Simulation summary

baddeleyite-type HfO$_2$, N atom occupying an O lattice site (NO), charge +2, spin 1/2, on the O site with 3 Hf at a mean 2.08 Å, about C1 symmetry, nucleus: Hf with 6 O at 2.05 to 2.23 Å and 1 N at 2.24 Å, 2.24 Å from the atom with the most spin by DD-PBE0 on HSE06 geometries (remark: the isotropic part lacks core polarization) => ¹⁷⁷Hf Fermi contact hyperfine interaction -15.4 MHz, axial hyperfine constant b of hafnium-177 with A∥ = a + 2b -0.83 MHz